* film of Be on SiO2: r²SCAN (remark: a learned potential made the glass) effective work function 3.776 eV, work function of the separated electrode 4.363 eV